Calculations on tetragonal LuPdBC (P4/nmm, #129) with a learned potential, quasi-harmonic to first order, on a structure that the potential relaxed and DFT didn't yield a coefficient of linear thermal expansion parallel to c at room temperature (machine learning force field) of 4.6 ppm/°C.
Calculations on cubic Ba₄Sn₃ (I-43d, #220) with a learned potential, quasi-harmonic to first order, on a structure that the potential relaxed and DFT didn't yield a coefficient of linear thermal expansion parallel to c at room temperature (machine learning force field) of 16.0 ppm/°C.
With a learned potential, quasi-harmonic to first order, on a structure that the potential relaxed and DFT didn't, we obtain for cubic Cu₂As (Fm-3m, #225) a coefficient of linear thermal expansion parallel to c at room temperature (machine learning force field) of 15.6 ppm/°C.
Calculations on hexagonal Zr₅Tl₃Sb (P6₃/mcm, #193) with a learned potential, quasi-harmonic to first order, on a structure that the potential relaxed and DFT didn't yield a coefficient of linear thermal expansion parallel to c at room temperature (machine learning force field) of 12.0 ppm/°C.
With a learned potential, quasi-harmonic to first order, on a structure that the potential relaxed and DFT didn't, we obtain for MgZnMo3N5 (P3m1) a coefficient of linear thermal expansion parallel to c at room temperature (machine learning force field) of 7.0 ppm/°C.
Calculations on hexagonal Zr₅CoPb₃ (P6₃/mcm, #193) with a learned potential, quasi-harmonic to first order, on a structure that the potential relaxed and DFT didn't yield a coefficient of linear thermal expansion parallel to c at room temperature (machine learning force field) of 17.6 ppm/°C.
With a learned potential, quasi-harmonic to first order, on a structure that the potential relaxed and DFT didn't, we obtain for orthorhombic Co₃MnO₄ (Cmmm, #65) a coefficient of linear thermal expansion parallel to c at room temperature (machine learning force field) of 11.1 ppm/°C.
Calculations on hexagonal Zr₂SnB₂ (P-6m2, #187) with a learned potential, quasi-harmonic to first order, on a structure that the potential relaxed and DFT didn't yield a coefficient of linear thermal expansion parallel to c at room temperature (machine learning force field) of 6.1 ppm/°C.
With a learned potential, quasi-harmonic to first order, on a structure that the potential relaxed and DFT didn't, we obtain for Tb2Rh3In (P-3m1) a coefficient of linear thermal expansion parallel to c at room temperature (machine learning force field) of 6.7 ppm/°C.
Calculations on orthorhombic MgNb₂Ni₃P₃ (Pnma, #62) with a learned potential, quasi-harmonic to first order, on a structure that the potential relaxed and DFT didn't yield a coefficient of linear thermal expansion parallel to c at room temperature (machine learning force field) of 9.3 ppm/°C.
With a learned potential, quasi-harmonic to first order, on a structure that the potential relaxed and DFT didn't, we obtain for orthorhombic HfAuAl (Pnma, #62) a coefficient of linear thermal expansion parallel to c at room temperature (machine learning force field) of 9.5 ppm/°C.
With a learned potential, quasi-harmonic to first order, on a structure that the potential relaxed and DFT didn't, we obtain for trigonal Nd₃N₂Se (P-3m1, #164) a coefficient of linear thermal expansion parallel to c at room temperature (machine learning force field) of 7.1 ppm/°C.
With PET-MAD, quasi-harmonic to first order, on a structure that the potential relaxed and DFT didn't, we obtain for cubic NbW₃ (Fm-3m, #225) a coefficient of linear thermal expansion parallel to c at room temperature (machine learning force field) of 5.5 ppm/°C.
Calculations on rhombohedral SmLuCuCoO₆ (R3, #146) with a learned potential, quasi-harmonic to first order, on a structure that the potential relaxed and DFT didn't yield a coefficient of linear thermal expansion parallel to c at room temperature (machine learning force field) of 7.3 ppm/°C.
With a learned potential, quasi-harmonic to first order, on a structure that the potential relaxed and DFT didn't, we obtain for tetragonal PdGe₃P₄ (I-42m, #121) a coefficient of linear thermal expansion parallel to c at room temperature (machine learning force field) of 5.1 ppm/°C.
Calculations on Ca2La2Sb3 (I213) with a learned potential, quasi-harmonic to first order, on a structure that the potential relaxed and DFT didn't yield a coefficient of linear thermal expansion parallel to c at room temperature (machine learning force field) of 12.7 ppm/°C.
Calculations on orthorhombic Ni₃Si₇P₁₀ (Pmm2, #25) with a learned potential, quasi-harmonic to first order, on a structure that the potential relaxed and DFT didn't yield a coefficient of linear thermal expansion parallel to c at room temperature (machine learning force field) of 4.8 ppm/°C.
With a learned potential, quasi-harmonic to first order, on a structure that the potential relaxed and DFT didn't, we obtain for trigonal AlSiCN (P3m1, #156) a coefficient of linear thermal expansion parallel to c at room temperature (machine learning force field) of 2.6 ppm/°C.
Calculations on orthorhombic YSi (Pnma, #62) with a learned potential, quasi-harmonic to first order, on a structure that the potential relaxed and DFT didn't yield a coefficient of linear thermal expansion parallel to c at room temperature (machine learning force field) of 7.6 ppm/°C.
With a learned potential, quasi-harmonic to first order, on a structure that the potential relaxed and DFT didn't, we obtain for GdCo4B4 (P42/n) a coefficient of linear thermal expansion parallel to c at room temperature (machine learning force field) of 5.8 ppm/°C.
With a learned potential, quasi-harmonic to first order, on a structure that the potential relaxed and DFT didn't, we obtain for ScZr2Sn (Cmcm) a coefficient of linear thermal expansion parallel to c at room temperature (machine learning force field) of 8.2 ppm/°C.
With a learned potential, quasi-harmonic to first order, on a structure that the potential relaxed and DFT didn't, we obtain for cubic RhIrAs (F-43m, #216) a coefficient of linear thermal expansion parallel to c at room temperature (machine learning force field) of 7.4 ppm/°C.
Calculations on orthorhombic SrPd₅P₃ (Cmcm, #63) with a learned potential, quasi-harmonic to first order, on a structure that the potential relaxed and DFT didn't yield a coefficient of linear thermal expansion parallel to c at room temperature (machine learning force field) of 7.3 ppm/°C.
Calculations on cubic YZr₃P₄ (Pm-3m, #221) with a learned potential, quasi-harmonic to first order, on a structure that the potential relaxed and DFT didn't yield a coefficient of linear thermal expansion parallel to c at room temperature (machine learning force field) of 8.3 ppm/°C.